DFT results

Compound  Symmetry  Method  Result
CaNaAuGeS4  C2, no. 5  PET-OMAD-S+D3(BJ) (machine-learned potential)  E_f -0.97 eV/atom
Ni4Al  I4/m  r2SCAN meta-GGA  density of electronic states g(E) within roughly 0.2 eV on either side of the Fermi level 1.336 states/eV per atom